- monoclinic HfO2 in P21/c, Ba on Hf's site next to interstitial Cu, charge -1: r2SCAN meta-GGA (remark: such values missed their lab check, which had only other elements) defect-induced change in the 4f binding energy of one hafnium atom 2.7 Å from the center of the defect (initial-state model, relative to the perfect crystal) -0.34 eV, defect-induced change in the 4f binding energy of one hafnium atom 2.8 Å from the center of the defect (initial-state model, relative to the perfect crystal) -0.24 eV, defect-induced change in the 4f binding energy of one hafnium atom 3.1 Å from the center of the defect (initial-state model, relative to the perfect crystal) -0.45 eV